Crystal & Symmetry & Functional & Remark & Formation energy [eV/atom] \\
\hline
BaBePH & P3m1 & MACE-MPA-0 (machine-learned potential) & - & -0.7 \\
CsGeP & #156 & vdW-DF3-opt1 & - & -0.3 \\
Al$_3$Ir$_2$PdTi$_3$ & #189 & hybrid DFT (HSE06) & - & -1.0 \\
F$_6$HfMn & #2 & DFT (r2SCAN) & - & -3.6 \\
Ag$_2$HgSiTe$_4$ & #121 & r2SCAN+rVV10 & - & -0.1 \\
ordered In$_{0.25}$Ga$_{0.25}$Al$_{0.5}$As$_{0.5}$Sb$_{0.5}$ & #3 & MACE-MPA-0 (machine-learned potential) & - & -0.2 \\
Cu$_2$HgSe$_4$Si & #121 & PET-MAD-S 1.6 (machine-learned potential) & - & -0.4 \\
In3Zn & Pm-3m & PET-OMAD-S (machine-learned potential) & - & 0.1 \\
Cd$_2$GeSe$_4$ & #121 & PET-MAD-S 1.6 (machine-learned potential) & - & -0.6 \\
AgHg$_2$InSe$_4$ & #121 & DFT (PBEsol) & - & -0.3 \\
B4AlSb3As2 & Imm2 & WC & doubtful: it includes the strain energy of another functional's geometry & 0.3 \\
AsLiSn & #166 & r2SCAN+D3(BJ) & doubtful: it includes the strain energy of another functional's geometry & -0.5 \\
RuTa$_2$Ti$_2$ & #139 & DFT (PBEsol) & - & -0.2 \\
SnSi2O6 & Ima2 & DFT (r2SCAN) & - & -2.5 \\
AlBaCa$_2$ & #123 & DFT (PBEsol) & - & -0.1 \\
ZnZr$_3$ & #47 & DFT (r2SCAN) & - & -0.1 \\